Formula; Symmetry; Method; Modulus of rigidity [GPa]; Modulus of elasticity in tension [GPa]
monoclinic Cu2Al2Te3Se; C2, No. 5; r²SCAN+rVV10; 28; 73